Simulation summary

[r2SCAN meta-GGA] CuMg3Sn2S8 (Imm2): magnetic moment at the Cu site = 0.33 Bohr magnetons
[r2SCAN meta-GGA] K2AmP4O12 (I-4): magnetic moment at the Am site = 6.31 Bohr magnetons
[r2SCAN meta-GGA] Mn2CoNi2PtAl2 (P-4m2): magnetic moment at the Mn site = 3.61 Bohr magnetons, magnetic moment at the Co site = 1.52 Bohr magnetons, magnetic moment at the Pt site = 0.24 Bohr magnetons, magnetic moment at the Al site = -0.05 Bohr magnetons
[r²SCAN+U] Ba2CaMnO6 (C2/c): magnetic moment at the Mn site = 2.45 Bohr magnetons
[r²SCAN+U] FrCuVF6 (Imma): magnetic moment at the V site = 1.51 Bohr magnetons
[r2SCAN meta-GGA] CaNiNb2N4 (Cmcm): magnetic moment at the Ni site = 0.09 Bohr magnetons
[r2SCAN meta-GGA] CrFeB2 (Pmc21): magnetic moment at the Cr site = 1.53 Bohr magnetons, magnetic moment at the Fe site = 2.10 Bohr magnetons
[r2SCAN meta-GGA] CoRhS4 (P21/c): magnetic moment at the Co site = 1.62 Bohr magnetons, magnetic moment at the Rh site = 0.22 Bohr magnetons
[r2SCAN meta-GGA] CrTa3S6 (P6322): magnetic moment at the Cr site = 2.89 Bohr magnetons
[r2SCAN meta-GGA] Co3Ni (R-3m): magnetic moment at the Ni site = 0.77 Bohr magnetons
[r²SCAN+rVV10] Na2PuCl5 (Cmcm): magnetic moment at the Pu site = 4.67 Bohr magnetons
[r2SCAN meta-GGA] NiPd2Cu (P4/mmm): magnetic moment at the Ni site = 1.04 Bohr magnetons, magnetic moment at the Pd site = 0.23 Bohr magnetons
[r2SCAN meta-GGA] YFeGe3 (I4mm): magnetic moment at the Y site = -0.05 Bohr magnetons, magnetic moment at the Fe site = 0.80 Bohr magnetons
[r2SCAN meta-GGA] TiCrFeAl (F-43m): magnetic moment at the Ti site = -0.17 Bohr magnetons, magnetic moment at the Cr site = 2.94 Bohr magnetons
[r2SCAN meta-GGA] Ti2Fe3Ge (P63/mmc): magnetic moment at the Ti site = -0.95 Bohr magnetons, magnetic moment at the Fe site = 2.27 Bohr magnetons
[r2SCAN meta-GGA] MnNiIr2 (P4/mmm): magnetic moment at the Mn site = 3.32 Bohr magnetons, magnetic moment at the Ni site = 0.08 Bohr magnetons, magnetic moment at the Ir site = -0.10 Bohr magnetons
[r2SCAN meta-GGA] Ba3ZrRu2O9 (P63/mmc): magnetic moment at the Ru site = 0.52 Bohr magnetons
[r²SCAN+U] Mg30CoCrO32 (P4/mmm): magnetic moment at the Co site = 1.84 Bohr magnetons, magnetic moment at the Cr site = 2.47 Bohr magnetons
[r2SCAN meta-GGA] Sc6RhSb2 (P-62m): magnetic moment at the Rh site = 0.15 Bohr magnetons
[r²SCAN+U] Sr2NiO3F (I4mm): magnetic moment at the Ni site = 1.14 Bohr magnetons
[r2SCAN meta-GGA] BaPtAl2 (R-3m): magnetic moment at the Ba site = 0.14 Bohr magnetons, magnetic moment at the Pt site = 0.07 Bohr magnetons, magnetic moment at the Al site = 0.04 Bohr magnetons
[r2SCAN meta-GGA] AlRuF6 (R-3): magnetic moment at the Ru site = 0.65 Bohr magnetons
[r2SCAN meta-GGA] LaEuIr2B2N2 (P4mm): magnetic moment at the Eu site = 6.45 Bohr magnetons
[r²SCAN+U] Li2PbNpBr8 (P-1): magnetic moment at the Np site = 2.99 Bohr magnetons
[r2SCAN meta-GGA] Fe13Si2 (P-1): magnetic moment at the Si site = -0.13 Bohr magnetons
[r²SCAN+rVV10] ordered VSe0.5S1.5 (C2/m): magnetic moment at the Se site = -0.14 Bohr magnetons
[r2SCAN meta-GGA] Mn2Fe2IrPtAl2 (P-4m2): magnetic moment at the Ir site = -0.03 Bohr magnetons, magnetic moment at the Pt site = 0.05 Bohr magnetons
[r2SCAN meta-GGA] Na2MnSb2S6 (C2/m): magnetic moment at the Mn site = 3.63 Bohr magnetons
[r2SCAN meta-GGA] Fe3Cu (Cmmm): magnetic moment at the Cu site = 0.08 Bohr magnetons
[r²SCAN+U] La3CoO6 (Cmc21): magnetic moment at the Co site = 2.78 Bohr magnetons
[r²SCAN+rVV10] C12H24B2F8GdNa5O21 (R32): magnetic moment at the Gd site = 6.89 Bohr magnetons
[r2SCAN meta-GGA] Zr4MnCu3 (P4/mmm): magnetic moment at the Mn site = 3.57 Bohr magnetons